1. reaction chd* → cyclo[CH2CHCHCHCHCH]* + H* on Ru(0001) precovered with 1.3 cod per nm², 1.59 nm² cell, chd: 1,3-cyclohexadiene, cod: 1,5-cyclooctadiene: rev-vdW-DF2 (remark: this method missed its lab check on clean surfaces' barriers; an adsorbed state may be short-lived; the top lies below the separated reactants or products) forward activation barrier from the adsorbed reactant -0.01 eV
2. amorphous In-Ga-Zn oxide (In:Ga:Zn = 1:3:6), Zn atom (bonded to 4 O at 1.98 to 2.03 Å), defect-free, quenched sample 8: LAK on r2SCAN geometries (remark: such values missed their lab check; a learned potential made the glass) ⁶⁷Zn quadrupole coupling constant (C_Q) -15.3 MHz
3. H2O2/F⁻-mediated oxidation of the Ge-Ge bond of GeH(GeH3)(OH)-GeH3 (cluster model for Ge) in water, one-step oxidation by 1 molar preassociated etchant with 3 added explicit waters: r2SCAN-D4/SMD//B3LYP-D4 (remark: this method missed its lab check; the change with temperature is unreliable; ωB97M-V's barriers for Ge and SiGe are far above those from measured etch rates) base-10 logarithm of the per-bond Eyring rate in s⁻¹ at 80 °C and a pre-associated etchant concentration of 1 mol L⁻¹ -2.6
4. gaseous PH3, name: phosphine: binary-encounter-Bethe (BEB) theory on G0W0 levels//ωB97X-D3(BJ) (remark: not checked against measurements) total cross section for ionization by electron impact at 12 eV 0.243 Å², total cross section for ionization by electron impact at 15 eV 0.915 Å², total cross section for ionization by electron impact at 20 eV 2.26 Å², total cross section for ionization by electron impact at 30 eV 3.97 Å², total cross section for ionization by electron impact at 50 eV 5.01 Å², total cross section for ionization by electron impact at 70 eV 5.03 Å²
5. amorphous In-Ga-Zn-O (In:Ga:Zn = 2:3:1), O atom (bonded to 2 In and 1 Ga; 3.29 Å from the defect) at an O vacancy holding one H (charge -1; as H on metal; the missing O was bonded to 2 In and 2 Ga; nearest metals In at 1.6 Å, In at 2.1 Å, Ga at 2.2 Å, Ga at 2.3 Å and Zn at 3.4 Å): r2SCAN meta-GGA (remark: not checked against measurements; a learned potential made the glass; metals trap two of the electrons, and in HSE06 such forms are almost never as stable as charge +1; without the cell's charged background, about 0.2 eV higher per unit of positive charge; with the core hole its sign may differ) initial-state O 1s binding energy relative to the average for oxygen in the defect-free film 0.02 eV, O 1s binding energy shift in the initial-state approximation, relative to the same atom without the defect -0.28 eV
6. m-phase HfO2(010) film between TiN(001) contacts, Hf atom (bonded to 6 O at 1.97 to 2.48 Å and 1 N at 2.54 Å; bonded to the added O; 2.6 Å into the monoclinic HfO2(010) from the electrode's outer plane) at interstitial O (4.1 Å into the monoclinic HfO2(010) from the electrode's outer plane) in a stack: r2SCAN meta-GGA (remark: one small model of the interface; the stack has a lower, rebuilt form; includes a wider rearrangement of the stack; atoms move off their sites) Hf Bader charge (ground state) 2.65 e, screening charge (electrons gained) on the core-hole atom in bands within roughly 1 eV of E_F 0.37
7. sapphire (aluminium oxide), tungsten on the aluminum site (W(Al)), total spin moment of 0 μB in the -3 charge state and 1 μB in the -4 charge state: r2SCAN meta-GGA (remark: one charge is never the lowest (negative U); an unsure charge correction; a lower state was found; this method missed its lab check) charge-state transition level (4-/3-) referenced to the VBM 6.59 eV, charge-state transition level (4-/3-) under the CBM 0.56 eV
8. gas-phase abstraction MoCp2Cl2 + CH3 → MoCp2Cl + CH3Cl: ωB97X-D3(BJ) first product's Hirshfeld charge on molybdenum 0.41 e, distance between the newly bonded C and Cl atoms in the second product 1.77 angstrom, MBO(C–Cl) for the new bond in the second product 0.97, q_Hirshfeld(C) in product 2 -0.08 e
9. a-In-Zn-O (cation ratio In:Zn = 2:1), O atom (bonded to 2 In and 1 Zn; to 3 In and 1 Zn without the defect; 2.86 Å from the defect) at interstitial H (charge -1; as H on metal; nearest metals In at 1.8 Å, In at 1.9 Å, Zn at 2.9 Å, In at 3.0 Å and In at 3.2 Å): r2SCAN meta-GGA (remark: not checked against measurements; a learned potential made the glass; usually not the lowest form at this charge; without the cell's charged background, about 0.2 eV higher per unit of positive charge; with the core hole its sign may differ) initial-state O 1s binding energy relative to the average for oxygen in the defect-free film 0.06 eV, O 1s binding energy shift in the initial-state approximation, relative to the same atom without the defect -0.04 eV
10. bond scission step SiHCl3* → SiHCl2* + Cl* on the Co/Si-terminated (100) facet of CoSi decorated with Co adatoms at 20.5 nm⁻², periodic surface cell of 1.17 square nanometres: optB88-vdW//rev-vdW-DF2 (remark: the same calculation in rev-vdW-DF2 missed its lab check on clean surfaces' barriers; further bonds break past the saddle) apparent activation energy relative to the gas-phase reactant -0.48 eV
11. thermal ALD process Ni(CH2CHCH2)2 → SiH3CH3 for NiSi on NiSi(010) with mixed Ni/Si termination, axes b < a < c, doses: 10 Pa for 2 s then 100 Pa for 10 s, with 5 s purges: a mean-field microkinetic model on rev-vdW-DF2 (worse than guessing on published processes) (remark: this model missed its lab check; growth from the precursor alone may be false; the precursor already loosens a ligand as it lands; the model has no sink for the precursor's carbon, so any that stays limits growth; saturation is unsure, as dense layers rebuild the surface; unlimited, CVD-like growth from an endless supply of gas, off the film's composition, with solid C favoured; the precursor alone deposits more if its residues can form a compound) net Ni deposition per ALD cycle at 200 °C 2.9 atoms/nm², net Si deposition per ALD cycle at 200 °C 5.5 atoms/nm²
12. ferroelectric orthorhombic hafnium dioxide, titanium–fluorine defect pair (Ti(Hf)–F(O)), charge -1, spin 1, on the O site with 3 Hf at a mean 2.10 Å, about C1 symmetry, nucleus: Ti with 6 O at 2.16 to 2.39 Å and 1 F at 2.20 Å, part of the defect and with the most spin: r2SCAN on HSE06 geometries (remark: not checked against measurements; the electron may be partly the host's own) nuclear quadrupole coupling constant C_Q of ⁴⁷Ti -23.2 MHz